Task: estimate the rev-vdW-DF2 result for Zr<sub>2</sub>TiTe<sub>6</sub> (C2/m).
Answer: average DOS within approximately ±0.2 eV of the Fermi level 0.350 states/eV per atom

Task: estimate the PET-MAD-S 1.6+D3(BJ) (machine-learned potential) result for stannite Ag<sub>2</sub>CdGeSe<sub>4</sub>.
Answer: G<sub>Hill</sub> 12.33 GPa, E<sub>Hill</sub> 34.30 GPa, single-crystal elastic constant C11 61.60 GPa, single-crystal elastic constant C12 47.76 GPa, single-crystal elastic constant C13 46.84 GPa and single-crystal elastic constant C33 64.65 GPa

Task: estimate the rVV10 result for Sc<sub>2</sub>S<sub>2</sub>Te (R3m) (remark: without LO-TO splitting).
Answer: ω<sub>max</sub>(Γ) 312 1/cm

Q: What does r2SCAN meta-GGA give for Rb<sub>3</sub>AuBr<sub>2</sub> (Immm) (remark: without LO-TO splitting)?
A: The ω<sub>max</sub>(Γ) is 90 1/cm.

Q: What does optB86b-vdW give for HfRuCoAl (F-43m)?
A: The average DOS within approximately ±0.2 eV of the Fermi level is 0.113 states/eV per atom.

Task: estimate the PET-OMat-S (machine-learned potential) result for GaInNAs (Pmn2<sub>1</sub>) ((001) plane strained biaxially by -2%).
Answer: lowest optical phonon frequency at Γ (imaginary shown as negative) 66.10 1/cm

Task: estimate the GGA-PBEsol result for ZnSbAs<sub>2</sub> (Cm) (with the lattice vectors of SnSbAs<sub>2</sub>).
Answer: ⟨d<sub>NN</sub>⟩ 2.536 Å and average of the 5 shortest interatomic distances from the Zn site 2.822 Å

Q: What does mBEEF give for Ag<sub>2</sub>SnSeTe<sub>2</sub> (Cmc2<sub>1</sub>)?
A: The heat of formation is -0.22 eV atom⁻¹.

Q: What does optB88-vdW give for ordered K<sub>0.5</sub>Na<sub>0.5</sub>PbBr<sub>3</sub> (R3) (+2.4% uniaxial deformation along [1-100], cell otherwise fixed)?
A: The calculated minimum direct energy gap is 2.786 eV.

Task: estimate the HISS result for Ta<sub>2</sub>NbSi<sub>2</sub> (P4/mbm).
Answer: lowest optical phonon frequency at Γ (imaginary shown as negative) 68.63 1/cm

Task: estimate the r2SCAN+rVV10 result for RhCo5 (P4/mmm).
Answer: average DOS within approximately ±0.2 eV of the Fermi level 0.791 states/eV per atom, spin polarization around the Fermi energy -58.50 % and maximum site-projected spin moment 2.035 Bohr magnetons

Q: What does r2SCAN+D3(BJ) give for CuAgAl2C2O2Cl8 (P1) (+1.5% uniaxial strain along [010])?
A: The calculated minimum direct energy gap is 3.926 eV.

Task: estimate the HSE06 hybrid DFT result for TiRhCuGa (F-43m) ((111) plane strained biaxially by +2.4%).
Answer: calculated energy gap 0.00 eV

Q: What does SevenNet-l3i5 (machine-learned potential) give for FeRh<sub>3</sub>Al<sub>2</sub> (P4/mmm) (+3% uniaxial deformation along [100], cell otherwise fixed) (remark: without LO-TO splitting)?
A: The ω<sub>max</sub>(Γ) is 353 1/cm.

Q: What does HSE12s give for Cu<sub>3</sub>TaS<sub>2</sub>Te<sub>2</sub> (Cmm2)?
A: The calculated minimum direct energy gap is 2.413 eV.

Task: estimate the sX-LDA result for Si<sub>7</sub>C (I-42m) (at 10 GPa).
Answer: calculated energy gap 0.54 eV

Q: What does SevenNet-l3i5 (machine-learned potential) give for Rb<sub>5</sub>KO<sub>2</sub>Te (P4/mmm) (remark: without LO-TO splitting)?
A: The ω<sub>max</sub>(Γ) is 240 1/cm.

Q: What does HISS give for chalcopyrite AgInS<sub>2</sub>?
A: The lowest optical phonon frequency at Γ (imaginary shown as negative) is 42.30 1/cm.

Task: estimate the r2SCAN meta-GGA result for Cs<sub>2</sub>RbRhF<sub>6</sub> (R-3) (remark: doubtful).
Answer: V/N 19.8 Å³/atom

Q: What does DFT-LDA give for PbGeSi<sub>2</sub>O<sub>8</sub> (Immm)?
A: The CBM effective mass is 0.27 mₑ.

Task: estimate the HSE06 hybrid DFT result for Cs2PbClI2Br3 (Fmm2).
Answer: Γ-point frequency of the computational cell's topmost phonon branch 226.7 1/cm

Q: What does GGA-PBEsol give for FeOsRhGe (F-43m)?
A: The mass density is 13.22 g cm⁻³, the ⟨d<sub>NN</sub>⟩ is 2.581 Å, the length of lattice vector a is 5.961 Å and the average of the 8 shortest interatomic distances from the Os site is 2.581 Å.

Q: What does r2SCAN meta-GGA give for CaVO<sub>2</sub> (R-3m) (remark: not the ground state)?
A: The length of lattice vector a is 3.262 Å, the c lattice constant is 15.17 Å, the mass density is 4.385 g cm⁻³ and the ⟨d<sub>NN</sub>⟩ is 2.232 Å.

Q: What does SOGGA give for MgGaAlSeS<sub>2</sub>Te (P1) ((001) plane strained biaxially by -0.8%)?
A: The calculated energy gap is 1.94 eV.